cubic Sc2O3 (Ia-3), F migration by the vacancy mechanism, path: the lowest for long-range travel, on O's site, paired with a vacancy of O, charge +3; r²SCAN (remark: the pair may not be bound; a rival form or path lies close; not checked against measurements); energy barrier to migration with the cell volume changed hydrostatically by -1.5%: 1.179 eV; energy barrier to migration with the cell volume changed hydrostatically by +1.5%: 1.061 eV; migration energy at -2% biaxial strain in the (001) plane for the most favorable orientation: 1.163 eV; migration energy at +2% biaxial strain in the (001) plane for the most favorable orientation: 0.965 eV; Em under [110] uniaxial stress at -1% strain (most favourable orientation): 1.142 eV; Em under [110] uniaxial stress at +1% strain (most favourable orientation): 1.104 eV
θ-alumina (#12), migration of the La interstitial, path: the lowest for long-range travel along one line, charge +3; r²SCAN (remark: a rival form or path lies close; not checked against measurements); energy barrier to migration with the cell volume changed hydrostatically by -1.5%: 1.811 eV; energy barrier to migration with the cell volume changed hydrostatically by +1.5%: 1.544 eV; migration energy at +2% biaxial strain in the (001) plane: 1.490 eV; activation energy for migration with uniaxial stress along [100] giving -1% strain: 1.857 eV; activation energy for migration with uniaxial stress along [100] giving +1% strain: 1.492 eV